DFT (PBEsol) gives the Ru2 cluster on a (101)-oriented α-cristobalite SiO2 substrate with a surface density of 4.9 Si-H/nm² (lowest form found, including any reaction with the surface) (remark: the same calculation in r2SCAN+rVV10 missed its lab check; it reacts with the surface, and a lower structure may well be missing) an Eb/n relative to isolated adatoms (positive = attractive) of 1.46 eV, a per-atom energy with the bulk metal as zero of 3.37 eV and an energy released per atom on forming the adsorbed cluster from free gas-phase atoms (positive if exothermic) of 4.40 eV.
rev-vdW-DF2 gives a 2-atom Ir cluster on monolayer MoS2 (lowest form found, unreacted with the surface) (remark: the same calculation in r2SCAN+rVV10 missed its lab check; rests on an intact structure that is metastable against reacting with the surface) an Eb/n relative to isolated adatoms (positive = attractive) of 0.64 eV, an energy cost of splitting off one atom as an isolated adatom of 1.28 eV, a per-atom energy with the bulk metal as zero of 3.62 eV and an energy released per atom on forming the adsorbed cluster from free gas-phase atoms (positive if exothermic) of 4.08 eV.
r²SCAN+rVV10 predicts that an adsorbed platinum cluster of 3 atoms on clean GaAs(110) (lowest form found, including any reaction with the surface) (remark: this method missed its lab check; it reacts with the surface, and a lower structure may well be missing) has an Eb/n relative to isolated adatoms (positive = attractive) of 0.60 eV, a per-atom energy with the bulk metal as zero of 0.44 eV and an energy released per atom on forming the adsorbed cluster from free gas-phase atoms (positive if exothermic) of 5.67 eV.
HSE06+D3(BJ)//r²SCAN+rVV10 gives an adsorbed iridium cluster of 2 atoms on clean InP(110) (lowest form found, including any reaction with the surface) (remark: the same calculation in r2SCAN+rVV10 missed its lab check; an atom lies within the surface; it reacts with the surface, and a lower structure may well be missing) an Eb/n relative to isolated adatoms (positive = attractive) of 1.62 eV and an energy released per atom on forming the adsorbed cluster from free gas-phase atoms (positive if exothermic) of 6.49 eV.
DFT (PBEsol) gives a 6-atom Cu cluster on bare GaN(10-10) (lowest form found, unreacted with the surface) (remark: the same calculation in r2SCAN+rVV10 missed its lab check) an Eb/n relative to isolated adatoms (positive = attractive) of 0.85 eV, an energy cost of splitting off one atom as an isolated adatom of 1.21 eV, a per-atom energy with the bulk metal as zero of 0.84 eV, an energy released per atom on forming the adsorbed cluster from free gas-phase atoms (positive if exothermic) of 3.24 eV, a fragmentation energy into adsorbed clusters of 4 and 2 atoms of 1.48 eV and a fragmentation energy into adsorbed clusters of 3 and 3 atoms of 1.22 eV.
HSE06+D3(BJ)//r²SCAN+rVV10 gives the Ta_2 cluster on a 1T-HfS2 monolayer (lowest form found, unreacted with the surface) (remark: the same calculation in r2SCAN+rVV10 missed its lab check; rests on an intact structure that is metastable against reacting with the surface; the program warned about an electronic state) an Eb/n relative to isolated adatoms (positive = attractive) of -0.51 eV, an energy cost of splitting off one atom as an isolated adatom of -1.03 eV and an energy released per atom on forming the adsorbed cluster from free gas-phase atoms (positive if exothermic) of 4.69 eV.
r²SCAN+rVV10 gives a 6-atom Pt cluster on bare monoclinic HfO2(-111) (lowest form found, unreacted with the surface) (remark: this method missed its lab check; rests on an intact structure that is metastable against reacting with the surface) an Eb/n relative to isolated adatoms (positive = attractive) of 1.38 eV, an energy cost of splitting off one atom as an isolated adatom of 1.44 eV, a per-atom energy with the bulk metal as zero of 1.63 eV, an energy released per atom on forming the adsorbed cluster from free gas-phase atoms (positive if exothermic) of 4.48 eV, a fragmentation energy into adsorbed clusters of 4 and 2 atoms of 1.44 eV and a fragmentation energy into adsorbed clusters of 3 and 3 atoms of 1.50 eV.
r²SCAN+rVV10 predicts that 4-atom ruthenium cluster on the (110) surface of tungsten (lowest form found, unreacted with the surface) (remark: this method missed its lab check) has an Eb/n relative to isolated adatoms (positive = attractive) of 0.04 eV, an energy cost of splitting off one atom as an isolated adatom of 0.11 eV, a per-atom energy with the bulk metal as zero of 0.02 eV, an energy released per atom on forming the adsorbed cluster from free gas-phase atoms (positive if exothermic) of 6.65 eV and a fragmentation energy into adsorbed clusters of 2 and 2 atoms of 0.44 eV.